First-principles data

## lutetium copper tin sulfide (LuCuSnS3) (No. 11)
GGA-PBEsol results
crystallographic density D_x: 6.281 g/cm3
mean distance to the closest neighbouring atom: 2.435 Å
a-axis lattice constant: 3.835 Å
b-axis length: 9.866 Å
c-axis lattice parameter: 6.604 Å
lattice parameter β (conventional cell): 106.3 deg